Simulation summary

r2SCAN+rVV10 predicts that the reaction SiH3Cl(g) → SiH3* + Cl* (dissociative adsorption) at neighbouring atoms of two dimers in one row (bare Si and bare Si) on H-terminated Si(001)-(2×1) except at the reaction site (2.36 nm² cell) has a d(Si–Si) at the TS (bond formed) of 3.00 Å, a R(Cl-Si) in the transition-state geometry, new bond of 2.33 Å, a d(Si–Cl) at the TS (bond cleaved) of 2.24 Å and a lower bound on ν_imag at the transition state of 171 cm-1.